amorphous InGaZnO<sub>4</sub> quenched at 270 K/ps, Zn atom (neighbours O at 1.93, 1.94 and 2.01 Å; nearest metal Ga at 2.71 Å; 2.25 Å from the defect) at an O vacancy holding one H (charge 0; as H on metal; the missing O was bonded to 1 In, 1 Ga and 1 Zn; nearest metals Ga at 1.3 Å, Zn at 2.2 Å, In at 2.3 Å, In at 3.1 Å and Ga at 3.5 Å) | r2SCAN meta-GGA (remark: not checked against measurements; a learned potential made the glass; it may ionize in a larger cell; the isotropic part lacks core polarization; this form is never the stable one in HSE06) | a<sub>iso</sub>(⁶⁷Zn) 117 MHz | zinc-67 principal hyperfine parameter A of smallest magnitude 107 MHz | principal ⁶⁷Zn hyperfine coupling constant of intermediate magnitude 111 MHz | ⁶⁷Zn hyperfine coupling A<sub>zz</sub> (largest-magnitude principal value) 134 MHz